Simulation summary

crystal  space group  case  method  remark  result
trigonal In1 Si1 Te3  P-31m, No. 162  -  rev-vdW-DF2  -  theoretical smallest direct gap 0.556 eV
orthorhombic Pb3 Se5 Sn2(100)  Immm, No. 71  8.5 Å thick film  DFT-r2SCAN  -  theoretical smallest direct gap 1.234 eV
tetragonal Ag1 As8 Ba4 Cu4 Li3  I-42m, No. 121  -  DFT-PBEsol  -  transverse speed of sound in a polycrystal 2.400 km/s; elastic Debye temperature 291.2 K
tetragonal Cr1 Pd4(001)  I4/m, No. 87  5.8 Å thick film  MS1  not the ground state  density of states within about 0.2 eV of the Fermi level 0.980 states/eV per atom; spin polarisation near the Fermi level 55.38 %; largest spin moment on one atom 3.656 μB
monoclinic ordered MoS0.5SeTe0.5  Cm, No. 8  -  MGGAC  -  hole mass (harmonic mean over directions) 1.165 m_e
monoclinic ordered InAs0.5Sb0.5(100)  C2/m, No. 12  13.5 Å thick film  HSEsol  doubtful: it includes the strain energy of another functional's geometry  surface energy 0.66 J/m2
tetragonal Ca4 Ge1 Te5  I4/mmm, No. 139  -  DFT-HSE06  -  median energy of the optical transitions 4.117 eV
monoclinic Al2 Fe1 Li1 O6  C2/m, No. 12  -  DFT-PBEsol  not the ground state  volume 10.1 Å³/atom
HfTi3C2N2  Pmmm  neutral N vacancy (next to 2 Hf and 4 Ti), 32-atom cell, from the pure elements  DFT-PBEsol  -  formation energy 2.95 eV
Ta4In  C2/m  (100) surface, 20.3 Å film  DFT-r2SCAN  -  theoretical band gap 0.00 eV
B2 IrAl  -  As_{Ir}, on 1 of 16 sublattice sites  r2SCAN+SOC  -  density of states within about 0.4 eV of the Fermi level 0.273 states/eV per atom
monoclinic Ag1 Ca1 S3 Y1  P2_1/m, No. 11  -  MACE-MPA-0 (machine-learned potential)  -  lowest optical phonon at the zone centre (negative if imaginary) 54.09 cm⁻¹
monoclinic Cu2 Ga1 Y2  C2/m, No. 12  neutral Y_{i}, 35-atom cell, μ_i = μ_i(pure element)  PET-OMat-S (machine-learned potential)  -  formation energy 2.92 eV
tetragonal Ba2 Mg1 O1 Sr1  P4/mmm, No. 123  Ca_{Ba}, on 1 of 12 sublattice sites  DFT-HSE06  -  density of states within about 0.4 eV of the Fermi level 0.604 states/eV per atom
rhombohedral Hf1 Mg1 O3  R-3, No. 148  -  DFT-r2SCAN  doubtful: two programs disagree under PBEsol  mean electron effective mass 2.06 m_e
monoclinic Cd3 S2 Se4 Zn3  Cm, No. 8  Hg_{Zn} (site 2 of 3), on 1 of 9 sublattice sites  HISS  -  theoretical widest gap near the Fermi level 2.317 eV; theoretical gap between filled and empty levels 2.317 eV
tetragonal Mg1 Pd1 Si2 Sr1(100)  I-4m2, No. 119  4.2 Å thick film  SevenNet-0 (machine-learned potential)  -  surface energy 0.65 J/m2
MnGaGe  P4/nmm  Co substituting for Mn, 1 in 8  DFT-r2SCAN  -  lattice constant a 4.039 Å; lattice constant c 5.831 Å; mean distance from the doped site to its 12 nearest neighbours 2.671 Å; change in volume per atom -0.948 %
Sc5Ga2Si  Fmmm  Nb substituting for Sc (11-fold site), 1 in 20  HISS  -  density of states within about 0.4 eV of the Fermi level 0.559 states/eV per atom
tetragonal Ag4 Pd1 Zn5(101)  P4/mmm, No. 123  9.1 Å thick film  mBEEF  -  density of states within about 0.2 eV of the Fermi level 0.316 states/eV per atom
LiCu3MnSe4  P-43m  Fe substituting for Mn, 1 in 4  MACE-MPA-0 (machine-learned potential)  -  substitution energy 0.44 eV
inverse Heusler Mn2FeAl  -  -  DFT-PBEsol  doubtful  lowest optical phonon at the zone centre (negative if imaginary) 198.0 cm⁻¹
hexagonal In1 La1 Zn1  P6_3mc, No. 186  Ag_{Zn}, on 1 of 8 sublattice sites  DFT (LDA)  doubtful: it includes the strain energy of another functional's geometry  substitution energy 0.31 eV
tetragonal ordered Hf1.5Zr0.5Rh  P4/mmm, No. 123  neutral V_{Rh}, 24 atoms per supercell  DFT-HSE06  -  density of states within about 0.4 eV of the Fermi level 0.655 states/eV per atom
Pb3SSeTe  P21/m  (110) surface, 7.7 Å film  DFT-r2SCAN  -  ionization energy 4.85 eV
tetragonal Co1 P2 Ru1 Sc1(100)  I-4m2, No. 119  7.6 Å thick film  DFT-r2SCAN  -  mean distance to the nearest neighbour 2.320 Å; distance between the film's outermost nuclei 6.008 Å; shortest distance between two atoms 2.147 Å
tetragonal Cu1 Mg4 Zn1(100)  I422, No. 97  16.4 Å thick film  DFT-r2SCAN  -  work function 3.53 eV
trigonal Br6 Ge1 Pb2  P-31m, No. 162  2D sheet, 4 monolayers  r2SCAN+rVV10  -  ionization energy 6.39 eV
Ga1 In1 La1 Y1  -  slab model of the (110) surface, ≈8 Å thick, In → Sn substitution at the outermost In sites  DFT-PBEsol  -  work function 3.63 eV
Zr3SnO8  P-43m  Bi substituting for Sn, 1 in 4  DFT-r2SCAN  -  theoretical widest gap near the Fermi level 2.189 eV; theoretical gap between filled and empty levels 0.602 eV
trigonal Li2ZrF6(10-10)  -  12.9 Å thick film  HISS  -  theoretical smallest direct gap 10.23 eV
Rb2PdH2  I4/mmm  (001) surface, 12.7 Å film  GW (G0W0@r2SCAN)  doubtful  theoretical band gap 1.91 eV